DFT results

Compound; Case; Method; Remark; Result
wurtzite aluminium nitride; v_Al–C_N center, net spin moment: 0 μB for charge +2, 1 μB for charge +1; DD-r2SCAN; "it has rearranged away from the named sites; the same atoms are lower as another defect; one charge is never the lowest (negative U); an unsure charge correction; such values missed their lab check"; "emission linewidth at 0 K for electron capture by the +2 charge state 0.62 eV; full width at half maximum of the emission band at 0 K for hole capture at charge +1 0.64 eV"
4H-carborundum; P_C–Mg_Si center, on the quasi-cubic site of C and the quasi-cubic site of Si, net spin 1 μB at charge 0 and 0 μB at charge -1; DFT (r2SCAN); such values missed their lab check; "emission linewidth at 0 K for electron capture by the 0 charge state 0.39 eV; full width at half maximum of the emission band at 0 K for hole capture at charge -1 0.27 eV"